Calculated properties

[N12] YbIr (Pm-3m), (110) surface, 6.9 Å film: surface energy γ = 1.52 J/m²
[PET-OMAD-S (machine-learned potential)] TiTa (P4/mmm), (110) surface, 8.2 Å film: surface energy γ = 2.12 J/m²
[PBEsol] BaIn2Te4 (P4/nbm), (101) surface, 10.9 Å film: surface energy γ = 0.43 J/m²
[r2SCAN] WCoPt₂ (100) surface (I4/mmm, no. 139), 5.7 Å thick layer: surface energy γ = 2.50 J/m²
[PBEsol] Nb₂CN (112̄0) surface (P6̄m2, no. 187), 6.0 Å thick layer: surface energy γ = 3.21 J/m²
[r2SCAN] ScFe₆Ge₆ (101̄1) surface (P6/mmm, no. 191), 3.8 Å thick layer (remark: not the ground state): surface energy γ = 1.42 J/m²
[r2SCAN] W₅Ag₃ (010) surface (Immm, no. 71), 11.3 Å thick layer: surface energy γ = 2.18 J/m²
[MS1] MoCu (110) surface (P4/mmm, no. 123), 3.6 Å thick layer: surface energy γ = 2.10 J/m²
[HSE06] SrMgIn₃ (100) surface (I4̄m2, no. 119), 7.0 Å thick layer (remark: doubtful: it includes the strain energy of another functional's geometry): surface energy γ = 0.76 J/m²
[PET-OMat-S (machine-learned potential)] PuPt (001) surface (Cmcm, no. 63), 17.0 Å thick layer: surface energy γ = 1.07 J/m²
[HSE06] Sc₃Au₂Cu (101) surface (P4/mmm, no. 123), 12.6 Å thick layer (remark: doubtful: it includes the strain energy of another functional's geometry): surface energy γ = 1.53 J/m²
[r2SCAN] YSc4Hf (Amm2), (010) surface, 9.8 Å film (remark: doubtful: it includes the strain energy of another functional's geometry): surface energy γ = 1.26 J/m²